First-principles data

formula, symmetry, case, theory, remark, isotropic ⁷⁵As hyperfine coupling a [MHz], axial ⁷⁵As hyperfine coupling b (A∥ = a + 2b) [MHz]
zinc-blende GaAs, F-43m, "Ir on Ga's site, charge +1, spin 1/2, about C3v symmetry, nucleus: As with 4 Ga at 2.45 to 2.46 Å, 6.14 Å from the atom with the most spin, mean of 3 alike", PBEsol on HSE06 geometries, sensitive to the k-mesh; the isotropic part lacks core polarization; in a test radical the isotropic part was over 25% off the all-electron value, 52.6, 5.27